compound	symmetry	case	theory	remark	result
the gas-phase reaction MoOF4 + Si(NH2)4 → MoO(NH2)F3 + SiF(NH2)3	-	second reactant: a molecular model of an amino group; surface modeled: silicon nitride	transition-state theory with Eckart tunneling on r2SCAN-D4//ωB97X-D3(BJ)	not checked against measurements; overstated, as the saddle lies below the reactants	log10(k∞/cm³ molecule⁻¹ s⁻¹) at 100 °C -14.5; log10(k∞/cm³ molecule⁻¹ s⁻¹) at 200 °C -14.6; log10(k∞/cm³ molecule⁻¹ s⁻¹) at 300 °C -14.6; log10(k∞/cm³ molecule⁻¹ s⁻¹) at 400 °C -14.6
gas-phase reaction In(mmp)3 → In(mmp)2 + mmp	-	mmp: 1-methoxy-2-methyl-2-propoxo	a collision-limit estimate on r2SCAN-D4//PBE0-D3(BJ)	not checked against measurements	upper bound on log10(k∞/s⁻¹) at 200 °C -14.5; upper bound on log10(k∞/s⁻¹) at 300 °C -8.1; upper bound on log10(k∞/s⁻¹) at 400 °C -3.7
gas-phase dissociative electron attachment e⁻ + ZnH(hmds) → ZnH + hmds⁻	-	hmds: bis(trimethylsilyl)amido	PBE0-D3(BJ)//ωB97X-D3(BJ)	not checked against measurements	0 K thermochemical limit for the reaction 1.44 eV
4H-carborundum	-	Zr_Si, on the 2a site with 4 C neighbours at a mean 1.88 Å	DD-RSH-CAM	-	dNN(Zr–C) at q = 0 2.10 angstrom; off-center distance of the Zr dopant, charge state 0 0.07 angstrom
non-crystalline In–Ga–Zn oxide with [In]:[Ga]:[Zn] = 10:1:1	-	In atom (bonded to 5 O; to 6 O without the defect; 2.26 Å from the defect) at an O vacancy (charge +2; the missing O was bonded to 3 In; nearest metals In at 2.3 Å, In at 2.5 Å, In at 3.0 Å, In at 3.2 Å and In at 3.5 Å)	LAK on r2SCAN geometries	such values missed their lab check, which had only other elements; a learned potential made the glass	¹¹⁵In quadrupole coupling C_Q (eQV_zz/h) -222 MHz
isolated neutral Al–Y diatomic system	-	lowest electronic state found	scalar-relativistic r2SCAN	-	E(HOMO) at a distance of 1.8 Å -3.20 eV; E(HOMO) at a distance of 2 Å -3.64 eV; E(HOMO) at a distance of 2.2 Å -3.38 eV; E(HOMO) at a distance of 2.4 Å -3.82 eV
cleavage of H from the cyclic adsorbate cyclo[C(CH(CH2)2)CHCC(CH3)(O)CHCH]*, leaving cyclo[C(CH(CH2)2)CCHC(CH3)(O)CCH]* and H*, on Ru(10-15)	-	-	harmonic transition-state theory on r2SCAN+rVV10//rev-vdW-DF2	the same calculation in rev-vdW-DF2 missed its lab check on barriers	log10(k1/s⁻¹), forward step, T = 200 °C 5.8; log10(k1/s⁻¹), forward step, T = 300 °C 7.1; log10(k1/s⁻¹), forward step, T = 400 °C 8.1; lg(k_rev/s⁻¹) at 300 °C, site-normalised, unit coverages 5.1
gaseous Al(OSiH3)	-	name: (siloxo)aluminium	PBE0-D3(BJ)//ωB97X-D3(BJ)	not checked against measurements	first vertical ionization energy 9.02 eV; adiabatic ionisation energy 8.82 eV
CuAu-I AlGaAs2	-	Au_Al, an ordered alloy, in the growth that favours it most, with chemical potentials relative to the elements of 0 eV for Au and -1.17 eV for Al	r2SCAN with HSE06 band edges	the defect may not keep this charge in a larger cell; not checked against measurements	charge-state +2 formation energy (EF at the VB maximum) 1.95 eV
isolated neutral S–Bi diatomic system	-	lowest electronic state found, classical scattering by the repulsive part of the potential, by centre-of-mass energy	scalar-relativistic MP2	not checked against measurements	diffusion cross section at 100 eV 4.66 Å²; diffusion cross section at 300 eV 2.83 Å²; diffusion cross section at 1000 eV 1.51 Å²
non-crystalline In–Ga–Zn oxide with [In]:[Ga]:[Zn] = 4:1:1	-	O atom (bonded to 4 In; 2.72 Å from the defect) at an O vacancy holding one H (charge +1; as H on metal; the missing O was bonded to 3 In and 1 Ga; nearest metals In at 2.2 Å, In at 2.3 Å, Zn at 2.8 Å, In at 2.8 Å and Ga at 3.3 Å)	DFT (r2SCAN)	such values missed their lab check; a learned potential made the glass	¹⁷O quadrupolar coupling constant C_Q 2.17 MHz; EFG asymmetry parameter η 0.60
Ti at the Σ5 (310)[001] symmetric tilt grain boundary in fcc Cu	-	substituting for Cu, 2.47 solute atoms per nm²	DFT (r2SCAN)	-	minimum Ti–Cu separation 2.63 angstrom; Bader charge on the titanium solute 1.46 e; change in grain boundary normal expansion with respect to the clean boundary 0.05 angstrom
a-Ta2O5 with an OH site density of 4.7 sites/nm²	-	reaction O-H* + HfCl4 → O-HfCl3* + HCl, 1.27 nm² cell	ωB97M-V//r2SCAN+rVV10	r2SCAN+rVV10 missed its lab check on barriers; a lower path may exist; one patch of a glass that a learned potential made; the slab has a lower form	activation energy from the adsorbed state 0.99 eV; ETS − E(separated reactants) -1.37 eV
aqueous conversion of [Fe(C3H2O4)(H2O)4]⁺ (octahedral, sextet, ligand bound by 2 carboxyl O) to [Fe(C3H3O4)(OH)(H2O)4]⁺ (octahedral, sextet, ligand bound by 1 carboxyl O, protonated at carboxyl O)	-	balanced by liquid water; ligand, in any protonation state: malonate	r2SCAN-D4/SMD//B3LYP-D4 with no outer waters	not checked against measurements	Gibbs energy change under standard-state conditions at 25 °C 15.6 kJ mol⁻¹
initially bare amorphous HfO2 surface at an adsorbed HF coverage of 5.0 nm⁻²	-	1.20 nm² cell	HSE06//r2SCAN+rVV10	a rebuilt layer, which a real surface needn't reach; one patch of a glass that a learned potential made	vacuum-level shift ΔE_vac from the unmodified surface, with the slab-interior potential as reference 0.01 eV
non-crystalline In–Ga–Zn oxide with [In]:[Ga]:[Zn] = 2:1:1	-	O atom (bonded to 1 In, 1 Ga and 1 Zn; 2.51 Å from the defect) at interstitial H (charge -1; as a hydroxyl; nearest metals Zn at 2.3 Å, In at 2.6 Å, In at 2.7 Å, In at 3.0 Å and In at 3.0 Å)	LAK on r2SCAN geometries	such values missed their lab check; a learned potential made the glass; it may ionize in a larger cell; metals trap two of the electrons, and in HSE06 such forms are almost never as stable as charge +1	¹⁷O quadrupolar coupling constant C_Q 4.33 MHz
aqueous half-reaction [MoO2Cl2(H2O)2] + H⁺ + e⁻ ⇌ [MoOCl2(OH)(H2O)2]	-	-	ωB97M-V/C-PCM//B3LYP-D4 with no outer waters	the same calculation in ωB97M-V/SMD missed its lab check	standard half-cell reduction potential versus SHE 0.48 V
Lu-substituted InGaZnO4 (R3m, 11.1% of the In sublattice, 1.4×10²¹ cm⁻³)	-	crystal with Ga and Zn in separate layers, periodic array of neutral dopants, at the undoped r2SCAN lattice, no spin-orbit coupling	TASK on r2SCAN geometries	not checked against measurements	impurity scattering potential for electrons (rms matrix element times cell volume) at q = 0.73 Å⁻¹ and 1.51 eV from the conduction band edge 38 eV Å³
CdHfO3	R3c	-	DD-PBE0 on r2SCAN+rVV10 geometries	-	computed band gap 4.35 eV
interfacial N at coincident Ir(111)/Ti(0001)	-	one solute atom per 1.02 nm², matched at 16:13 surface cells, rotated by 13.9°, Ti strained by 2.7% and 2.7%	RPBE	the same calculation in r2SCAN missed its lab check; an idealized interface, with no sites tried inside the Ti; the interface's composition is only metastable; a lower structure may exist; the conductor would break within itself first	free-surface minus interface segregation energy per solute atom (Rice-Wang, negative = embrittling), with the solute on the Ti fracture surface -1.05 eV
Mo(110) with 3.6 Cl/nm² on the terrace	-	etch step *MoO2Cl + *Cl → MoO2Cl2(g) (the Mo is an adatom, and takes Cl from the terrace), 1.12 nm² cell	rev-vdW-DF2//r2SCAN+rVV10	not checked against measurements	energy barrier 0.55 eV; energy barrier of the back reaction from an intermediate 0.02 eV; highest overall barrier between any state and a later state, with the desorption step counted 5.30 eV
calcium- and titanium-codoped wurtzite AlN, with 4.17% and 4.17% of cation sites occupied, respectively	-	stress-free, one quasi-random Al44Ca2Ti2N48 cell, uniform polarization reversal through the layered hexagonal structure	DFT (LDA)	the same calculation in r2SCAN+rVV10 missed its lab check; real films switch at far lower fields	intrinsic coercive field from the maximum slope of the switching path, forward 23.7 MV/cm; intrinsic Ec from the steepest slope of the path (backward) 23.6 MV/cm
the gas-phase ion-pair formation e⁻ + Cu(vtms) → Cu⁻ + SiMe3(vinyl)⁺ + e⁻	-	vtms: vinyltrimethylsilane	ωB97M-V//ωB97X-D3(BJ)	not checked against measurements	0 K thermochemical limit for the reaction 8.37 eV
MeOH adsorbed on bare monoclinic ZrO2(-111)	-	coverage 0.75 per nm², intact	r2SCAN+rVV10	-	Bader net charge on the adsorbed molecule or its fragments -0.01 e; adsorbate-induced shift of the vacuum level -0.32 eV